Computed values

We ran r2SCAN+rVV10 on initially bare Cu(100), after adsorbing 15.8 S per nm² (1.01 nm² cell) (remark: a rebuilt layer, which a real surface needn't reach; from a provisional projection) and found that its ICOHP averaged over the bonds from added S to its Cu neighbours (6 bonded, one or more over 0.6 Å higher than the S) is -1.59 eV and its average S-Cu bond order (ICOBI) for added S bonded to 6 Cu (at least one of them more than 0.6 Å above the S) is 0.20.